According to r2SCAN meta-GGA, Ca1 Cd2 Cu9 [P4/mbm] has a Cu–Cu nearest-neighbor distance of 2.44 Å, a minimum copper–cadmium bond distance d_min of 2.66 Å and a minimum calcium–copper bond distance d_min of 3.08 Å.

According to r2SCAN meta-GGA, La2 N3 V1 [C2/c] has a minimum vanadium–nitrogen bond distance d_min of 1.84 Å and a minimum lanthanum–nitrogen bond distance d_min of 2.55 Å.

At the r2SCAN+rVV10 level, AgGa2Te3I [Cm] shows a minimum gallium–iodine bond distance d_min of 2.59 Å, a minimum gallium–tellurium bond distance d_min of 2.60 Å and a minimum silver–tellurium bond distance d_min of 2.70 Å.

At the r2SCAN meta-GGA level, ScPd5 [Cmmm] shows a Pd–Pd nearest-neighbor distance of 2.78 Å and a minimum scandium–palladium bond distance d_min of 2.78 Å.

At the r2SCAN meta-GGA level, F6 Pd1 Rb1 Sr1 [Imma] shows a minimum palladium–fluorine bond distance d_min of 1.96 Å, a minimum strontium–fluorine bond distance d_min of 2.36 Å and a minimum rubidium–fluorine bond distance d_min of 2.81 Å.

According to r2SCAN meta-GGA, Hf1 Zn12 [I4/mmm] has a Zn–Zn nearest-neighbor distance of 2.52 Å and a minimum hafnium–zinc bond distance d_min of 3.01 Å.

According to r2SCAN+rVV10, Tl3Bi2CrSe6 [C2/m] has a minimum chromium–selenium bond distance d_min of 2.59 Å, a minimum bismuth–selenium bond distance d_min of 2.92 Å and a minimum thallium–selenium bond distance d_min of 3.19 Å.

At the r2SCAN meta-GGA level, Ba2 La2 O12 W2 Zn1 [R-3] shows a minimum tungsten–oxygen bond distance d_min of 1.85 Å, a minimum zinc–oxygen bond distance d_min of 2.11 Å, a minimum lanthanum–oxygen bond distance d_min of 2.47 Å and a minimum barium–oxygen bond distance d_min of 2.67 Å.